Formula; Symmetry; Theory; 450 nm reflectance [%]; 550 nm reflectance [%]; 633 nm reflectance [%]; 650 nm reflectance [%]
V3CrRu4; Pmmm; r2SCAN; 63; 61; 60; 60
Ba5GaBr5; C2/m; r2SCAN+rVV10; 13; 16; 19; 20
Zr5Si3Bi; P63/mcm, #193; r2SCAN; 47; 48; 56; 56
A15 Mo3Si; Pm-3n, #223; r2SCAN; 61; 58; 59; 59
Pd5In; P-62m, #189; r2SCAN; 56; 61; 63; 63
Ca2Pd4AuGa3; P-4m2; r2SCAN; 52; 64; 69; 69
Rh6PtZn; C2/m; r2SCAN; 74; 78; 80; 80
antiperovskite Fe3PdN; -; r2SCAN; 50; 47; 46; 48
HfCuB; Cmcm, #63; r2SCAN; 45; 46; 49; 49
ScNiRu; Imma, #74; r2SCAN; 63; 64; 65; 65
TmRuGa3; Pm-3m, #221; r2SCAN; 50; 54; 57; 57
HoAl3; Pm-3m, #221; r2SCAN; 64; 61; 60; 60
Y2Pd4InAl; P-3m1, #164; r2SCAN; 37; 44; 66; 68
LaPt2Zn; Pmmn, #59; r2SCAN; 48; 57; 58; 59
Zr5Ta; Cm, #8; r2SCAN; 53; 54; 57; 57
Ta5Ni4P4; I4/m, #87; r2SCAN; 49; 50; 51; 52